Computed values

## sodium samarium bromide (Na$_3$SmBr$_6$) [No. 148], (11$\bar{2}$0) face, film thickness 7.4 Å
PBEsol results
D(E) averaged from about 0.2 eV below to about 0.2 eV above E$_F$: 0.846 states/eV per atom
spin polarisation near the Fermi level: 99.34 %
maximum site-projected spin moment: 5.222 Bohr magnetons

## TaIr [Pmma], (001) surface, 9.6 Å film
HSE12s results
work function Φ: 4.24 eV

## tantalum niobium carbide (Ta$_4$Nb$_3$C$_7$) [No. 166], Ge substituting for C (Ge$_{\mathrm{C}}$) (site 2 of 4), Ge doping level: 14.3%
r2SCAN+SOC results
D(E) averaged from about 0.4 eV below to about 0.4 eV above E$_F$: 0.398 states/eV per atom

## Rh-Ni compound Rh$_3$Ni$_5$ [No. 119], neutral Ni vacancy (V$_{\mathrm{Ni}}$) (next to 6 Ni and 6 Rh), 32-atom cell, Rh-rich growth conditions
PET-OMat-S (machine-learned potential) results
formation enthalpy: 1.53 eV

## Au-Ag compound Au$_3$Ag [No. 65]
PBEsol results
D(E) averaged from about 0.4 eV below to about 0.4 eV above E$_F$: 0.266 states/eV per atom

## Rb3AuI2 [I4/mmm], (100) surface, 5.1 Å film
PBEsol results
conduction band minimum below the vacuum level: 1.80 eV

## calcium magnesium aluminum nitride (CaMg$_2$Al$_2$N$_4$) [No. 8]
DD-RSH-CAM results
calculated largest eigenvalue gap in the neighborhood of the Fermi level: 4.006 eV
calculated E$_{LUMO}$ − E$_{HOMO}$: 4.006 eV

## CsRbK4O2Cl2 [P4/m]
PBEsol results
formation enthalpy: -1.41 eV/atom

## MgCu2I4 [I-42m]
OFR2 results
atomic volume: 31.2 Å^3/atom

## potassium iridium oxide (K$_3$Ir$_2$O$_6$) [No. 148], neutral Ir vacancy (V$_{\mathrm{Ir}}$) (site 2 of 3), 44-site supercell
rSCAN results
remark: doubtful: differences from other cells or methods may come from unequal k-meshes, smearings or other settings
maximum site-projected spin moment: 1.267 Bohr magnetons

## Ga2SiS [I-42d]
PBEsol+D3(BJ) results
remark: doubtful
CBM effective mass: 0.10 m_0

## In$_5$Al$_2$N$_2$P$_5$ [No. 44], neutral Al vacancy (V$_{\mathrm{Al}}$) (next to 4 P), 28-atom simulation cell, with respect to the elemental phases
PET-OMat-S (machine-learned potential) results
formation enthalpy: 4.12 eV

## LaHCl$_2$ [No. 160]
rVV10 results
remark: doubtful
hole eff. mass (directional harmonic avg.): 1.801 m_0

## Ru-Rh-Co-Al compound Ru$_3$Rh$_2$CoAl$_6$ [No. 71]
N12 results
remark: doubtful: it includes the strain energy of another functional's geometry
formation enthalpy: -0.84 eV/atom

## strontium lanthanum yttrium oxide (Sr$_2$LaYO$_8$) [No. 8]
HSE06 results
energy relative to the composition-weighted average of SrLaO$_4$ and SrYO$_4$ in their C2/m forms: 5.031 meV per atom

## zirconium tin phosphide (Zr$_5$Sn$_3$P) [No. 193], Bi substituting for P (Bi$_{\mathrm{P}}$), 1 out of 4
r2SCAN+SOC results
D(E) averaged from about 0.4 eV below to about 0.4 eV above E$_F$: 0.482 states/eV per atom